PBEsol gives HfPd2In in P4/mmm a N(E) within ~0.2 eV of EF of 0.507 states/eV per atom and an average Fermi velocity of 4.090 10⁵ m/s.

TM gives Sc6Si2BC in C2/m a N(E) within ~0.2 eV of EF of 0.800 states/eV per atom.

r2SCAN gives TiGe3 in Cmcm (on the lattice of ScGe3) a N(E) within ~0.2 eV of EF of 0.421 states/eV per atom.

PBEsol gives rhombohedral AlCo3Ag in No. 160 a N(E) within ~0.2 eV of EF of 1.040 states/eV per atom, a spin polarisation near the Fermi level of -50.41 % and a maximum local spin moment of 1.679 μ_B.

r2SCAN gives tetragonal Nd2MnIr4As3 in No. 115 a N(E) within ~0.2 eV of EF of 0.543 states/eV per atom, a spin polarisation near the Fermi level of 14.93 % and a maximum local spin moment of 3.771 μ_B.

MGGAC gives rhombohedral Ti3VCrN5 in No. 160 ((0001) plane strained biaxially by -1%) a N(E) within ~0.2 eV of EF of 0.419 states/eV per atom, a spin polarisation near the Fermi level of 1.30 % and a maximum local spin moment of 2.493 μ_B.

PBEsol predicts that an atomically thin sheet of Re2MoS6 has a N(E) within ~0.2 eV of EF of 0.803 states/eV per atom.

MS-B86bl predicts that orthorhombic V2Rh3Pt in No. 65 ([010], [001] shear strain component = +1.5%) has a N(E) within ~0.2 eV of EF of 0.920 states/eV per atom.

r2SCAN gives rhombohedral Ge4Si3C in No. 160 a N(E) within ~0.2 eV of EF of 0.053 states/eV per atom.

PBEsol predicts that V3Mo4 in I4/mmm has a N(E) within ~0.2 eV of EF of 0.604 states/eV per atom.

PBEsol gives Pb2SnZn2Te5 in R3m a N(E) within ~0.2 eV of EF of 0.162 states/eV per atom.

AM05 predicts that cubic ordered PuAs0.75P0.25 in No. 221 ((001) plane strained biaxially by +1%) has a N(E) within ~0.2 eV of EF of 3.907 states/eV per atom, a spin polarisation near the Fermi level of 97.58 % and a maximum local spin moment of 4.914 μ_B.

PBEsol predicts that MnFe2Pt in I-4m2 (on the lattice of MoFe2Pt) has a N(E) within ~0.2 eV of EF of 1.814 states/eV per atom, an average Fermi velocity of 1.904 10⁵ m/s, a spin polarisation near the Fermi level of 13.76 %, a maximum local spin moment of 2.414 μ_B and a local orbital moment on the most magnetic species of 0.091 μ_B.

PBEsol gives orthorhombic Ta3Ru4Cu in No. 47 (+2% uniaxial strain parallel to [001]) a N(E) within ~0.2 eV of EF of 0.362 states/eV per atom, a strain energy of 4.053 meV atom⁻¹ and an axial stress under uniaxial loading (tensile positive) of 4.588 GPa.

r2SCAN-L gives hexagonal HfCuPb in No. 194 (cell parameters taken from HfCuSn) a N(E) within ~0.2 eV of EF of 0.339 states/eV per atom.

HSE06 gives hexagonal Sc2TiO in No. 194 ((0001) plane strained biaxially by +2%) a N(E) within ~0.2 eV of EF of 0.556 states/eV per atom.

LDA predicts that trigonal NbRe2Se2Te4 in No. 156 has a N(E) within ~0.2 eV of EF of 0.977 states/eV per atom and a maximum local spin moment of 0.000 μ_B.

rMS-RPBEl gives cubic Ni8N in No. 225 a N(E) within ~0.2 eV of EF of 1.133 states/eV per atom, a spin polarisation near the Fermi level of -45.11 % and a maximum local spin moment of 0.771 μ_B.

r2SCAN gives L11 PtCu in R-3m (-1.5% uniaxial strain along [11-20]) a N(E) within ~0.2 eV of EF of 0.385 states/eV per atom, an average Fermi velocity of 8.183 10⁵ m/s, a strain energy of 2.881 meV atom⁻¹ and an axial stress under uniaxial loading (tensile positive) of -4.415 GPa.

MS2 predicts that orthorhombic HfTi3C2N2 in No. 47 ((001) plane strained biaxially by +1%) has a N(E) within ~0.2 eV of EF of 0.287 states/eV per atom.

r2SCAN+rVV10 predicts that monoclinic Mo2TaS6 in No. 12 has a N(E) within ~0.2 eV of EF of 0.169 states/eV per atom.

rMS-RPBEl predicts that orthorhombic LaMg5Ga2 in No. 71 has a N(E) within ~0.2 eV of EF of 0.390 states/eV per atom.

SCAN predicts that hexagonal CoTiAl6 in No. 187 has a N(E) within ~0.2 eV of EF of 0.396 states/eV per atom.

r2SCAN+rVV10 predicts that trigonal SnMo2S2Se4 in No. 156 has a N(E) within ~0.2 eV of EF of 0.254 states/eV per atom.